Computed values

When a Ru atom (bonded to 9 Ru at 2.56 to 2.78 Å; in the electrode's outer plane) in a stack of a-HfO2 with Ru(0001) top and bottom electrodes is calculated with PBEsol ΔSCF on r2SCAN geometries (remark: atoms' shifts narrowly missed their lab check; one small model of the interface; the stack has a lower, rebuilt form), the Ru 3d binding energy relative to gas-phase RuO4 (solid referenced to the Fermi level, gas to the vacuum level) is -14.97 eV, the XPS binding-energy shift of Ru 3d referenced to the average line in the electrode's interior is -0.39 eV, the initial-state (IS) term of the Ru 3d core-level shift (CLS) with the mean line inside the electrode set to zero is -0.28 eV and the total minus initial-state Ru 3d core-level shift, both referenced to the mean line inside the electrode is -0.11 eV.